Computed values

## Ba2NiScPO3 in No. 129, spin polarization neglected
DFT-r2SCAN results
cell volume per atom: 17.2 A^3/atom

## Bi2OSe2 in P4/nmm
vdW-DF3-opt2 results
density: 8.13 g/cm3
decomposition energy (negative if stable): 36 meV atom⁻¹

## CaZnBi2 in No. 139
r2SCAN+rVV10 results
G-modulus: 20 GPa
Young's modulus (Y): 52 GPa

## Nb4VZnSb2 in No. 140
DFT-r2SCAN results
cell volume per atom: 17.6 A^3/atom

## MnCo5Ga4 in P4/mmm
DFT-r2SCAN results
average formation energy E_f for a vacancy set: 0.57 eV

## NbNi2Al5 in No. 139
DFT-r2SCAN results
E_form: -0.56 eV per atom

## In3SbTe3 in No. 8
DFT-HSE06 results
calculated direct band gap: 0.76 eV

## PrCr2Al20 in No. 227
DFT-r2SCAN results
average formation energy E_f for a vacancy set: 0.35 eV